## trigonal LaLuO₃ (lanthanum lutetium oxide) (P3m1, No. 156)
DFT (PBE) results
lattice parameter along the a axis: 3.754 Å
lattice constant c: 5.999 Å
theoretical density: 8.209 g/cc
mean nearest-neighbour (NN) spacing: 2.263 Å
shortest interatomic distance: 2.117 Å

## hexagonal ordered Hg₀.₅Zn₀.₅Te (P6₃mc, No. 186), P dopant on a Te site (next to 1 Hg and 3 Zn), 6.25% P
DFT (r2SCAN) results
lattice parameter along the a axis: 4.412 Å
lattice constant c: 14.74 Å
average nearest-neighbor distance at the 4-coordinate dopant site: 2.388 Å
change in cell volume per atom: -2.701 %

## cubic TaMoCo₄ (F-43m, No. 216), Nb dopant on a Ta site, 1 in 4
DFT (PBEsol) results
lattice parameter along the a axis: 6.581 Å
average nearest-neighbor distance at the 16-coordinate dopant site: 2.761 Å
change in cell volume per atom: 0.011 %

## cubic Na₃CaYSe₄ (P-43m, No. 215)
DFT (r2SCAN) results
lattice parameter along the a axis: 6.519 Å

## triclinic InSbTe₃ (P-1, No. 2), Ge dopant on an In site, 1 in 6
PBE+D3(BJ) results
lattice parameter along the a axis: 4.225 Å
cell length b: 7.353 Å
lattice constant c: 10.11 Å
average nearest-neighbor distance at the 6-coordinate dopant site: 3.003 Å
change in cell volume per atom: -0.772 %

## monoclinic ordered Ge₀.₁₈₇₅Si₀.₈₁₂₅ (Cm, No. 8)
DFT (PBEsol) results
lattice parameter along the a axis: 25.40 Å
cell length b: 3.882 Å
lattice constant c: 6.711 Å

## rhombohedral BiSb₃SeTe₅ (R3m, No. 160), N dopant on a Se site, 1 in 4
r2SCAN+D3(BJ) results
lattice parameter along the a axis: 4.241 Å
lattice constant c: 60.86 Å
average nearest-neighbor distance at the 3-coordinate dopant site: 2.137 Å
change in cell volume per atom: -1.862 %

## 2H-indium(III) arsenide, C dopant on an As site, under -2% of biaxial strain in the (0001) plane, 1 in 18
DFT (PBEsol) results
lattice parameter along the a axis: 4.213 Å
lattice constant c: 7.033 Å
average nearest-neighbor distance at the 4-coordinate dopant site: 2.207 Å
change in cell volume per atom: -1.675 %

## trigonal TaWSe₂Te₂ (P3m1, No. 156)
r2SCAN+D3(BJ) results
lattice parameter along the a axis: 3.491 Å
lattice constant c: 13.55 Å

## V2W2MoC3N2 (Cm), S substituting for C (next to 2 Mo, 1 V and 3 W), 11.1% S
DFT (r2SCAN) results
lattice parameter along the a axis: 12.25 Å
cell length b: 2.883 Å
lattice constant c: 5.678 Å
average nearest-neighbor distance at the 6-coordinate dopant site: 2.272 Å
change in cell volume per atom: 2.867 %

## cubic perovskite strontium zirconium oxide
DFT (PBE) results
lattice parameter along the a axis: 4.173 Å
experiment: a = 4.154 Å (cubic perovskite, high-temperature phase, stable above 1360 K)

## Ti (Fm-3m)
DFT (PBE) results
lattice parameter along the a axis: 4.103 Å
theoretical density: 4.602 g/cc
mean nearest-neighbour (NN) spacing: 2.901 Å
average distance d_avg from Ti to the 12 nearest atoms: 2.901 Å
experiment: Ti (fcc, Fm-3m): a = 4.116 Å (film, nanostructure, nanocrystalline, ECR plasma sputtered on NaCl, X-ray and electron diffraction); Ti (α, hexagonal, P63/mmc): density = 4.5 g/cm³